According to DFT (r2SCAN), orthorhombic Mg<sub>2</sub>SrO<sub>3</sub> in #71 has a calculated density of 4.18 g/cm3, an energy above the convex hull of competing phases of 70 meV/atom and a cohesive energy (E<sub>coh</sub>) of 5.19 eV/atom.